1. Sc3RuGa3Ge2 [P31m], neutral Sc interstitial, 54-atom cell: SG4 density of states within about 0.4 eV of the Fermi level 0.381 states/eV per atom
2. MnGa2O4 [C2/m, #12]: HISS (remark: not the ground state) hole mass (harmonic mean over directions) 1.254 m_e, largest spin moment on one atom 4.461 μB [lab value: MnGa2O4 (cubic, Fd-3m): ordered moment 3.6 μB (for Mn, 4.2 K)]
3. AlB2-type MgB2 [P6/mmm], Be substituting for Mg, 1 in 24: PBEsol density of states within about 0.4 eV of the Fermi level 0.216 states/eV per atom
4. Sb4Te3SeBr4 [P3m1, #156]: rVV10 energy of formation -0.52 eV per atom